Q: What does RPBE give for the In-F pair (In_{Ge}–F_{i}) in diamond-cubic Ge (at the measured lattice, charge 0, C1 but nearly Cs symmetry, local vibrational mode: the highest of 2, mainly a stretch of Ge-F) (remark: the cell may be too small)?
A: The harmonic wavenumber (64-site cell, one k-point) is 484 cm-1.

Task: estimate the DFT-r2SCAN result for substitutional S on the Ir site at the Σ3 (112)[1-10] symmetric tilt grain boundary of CsCl-type IrAl (1 solute atom per 0.88 nm²) (remark: not checked against measurements).
Answer: segregation energy from a substitutional site in bulk IrAl (negative if bound) (most stable site) -1.17 eV